At the DFT (PBEsol) level, TaHf4C2N3 [R-3m] (+2.4% biaxial strain in the (0001) plane) shows a strain normal to the (0001) plane of -1.770 %.
According to DFT (PBEsol), RhCu [P-6m2] (+1% biaxial strain in the (0001) plane) has a strain normal to the (0001) plane of -0.752 %.
According to DFT (PBEsol), ZrN [P63/mmc] (+3% biaxial strain in the (0001) plane) has a strain normal to the (0001) plane of -1.219 %.
At the rev-vdW-DF2 level, W2Se3Te [P3m1] (biaxial ε∥ = -0.5%, (0001) plane) shows a strain normal to the (0001) plane of 0.240 %.
According to DFT (PBE), GaAl [P-3m1] (+2.4% biaxial strain in the (0001) plane) has a strain normal to the (0001) plane of -1.987 %.
According to PBE+D3(BJ), NbMo2ReS8 [P-6m2] (biaxial ε∥ = -1.6%, (0001) plane) has a strain normal to the (0001) plane of 0.569 %.
At the DFT (PBEsol) level, K2NaCl3 [P-3m1] (biaxial ε∥ = +1.5%, (0001) plane) shows a strain normal to the (0001) plane of -1.439 %.
According to DFT (PBEsol), In3GaO6 [R3] (biaxial ε∥ = -2%, (0001) plane) has a strain normal to the (0001) plane of 2.066 %.
At the DFT (PBE) level, MoN (molybdenum mononitride) [P6_3/mmc] (biaxial ε∥ = -2%, (0001) plane) shows a strain normal to the (0001) plane of 1.050 %.
According to DFT (PBE), MoRe3S4Te4 [R3m] (biaxial ε∥ = +3%, (0001) plane) has a strain normal to the (0001) plane of -2.290 %.
At the DFT (PBE) level, BaSr2MgGe2O8 [P-3m1] (-1.5% biaxial strain in the (0001) plane) shows a strain normal to the (0001) plane of 0.538 %.
At the rev-vdW-DF2 level, MgSnO3 (magnesium metastannate) [R3m] (biaxial ε∥ = +1%, (0001) plane) shows a strain normal to the (0001) plane of -1.235 %.